Calculated properties

| crystal | symmetry | system | method | net magnetic moment [μB/atom] |
|---|---|---|---|---|
| Pd2Ni | I4/mmm | spins ferromagnetic | DFT (r2SCAN) | 0.53 |